First-principles data

In6YLa [No. 123], K-on-La substitution, substitution level 1/4; SevenNet-l3i5 (machine-learned potential); substitution energy 2.02 eV